Calculated properties

AlLuO₃ (P2₁/m, monoclinic) by DFT (r2SCAN) → mean distance from the Al site to its 5 nearest neighbours 1.849 Å
Al₂Ba₂O₅ (C2/m, monoclinic) by DFT (r2SCAN) → mean distance from the Al site to its 5 nearest neighbours 1.865 Å